Computed values

In$_4$Al$_4$S$_7$I (Cm, monoclinic), widely separated impurity pair by r²SCAN (remark: doubtful: it includes the strain energy of another functional's geometry) -> defect–defect interaction energy (negative if attractive) 0.385 eV
Cd9SnSe8 (Cm), middle pair by HSE06 (remark: doubtful: it includes the strain energy of another functional's geometry) -> defect–defect interaction energy (negative if attractive) -0.573 eV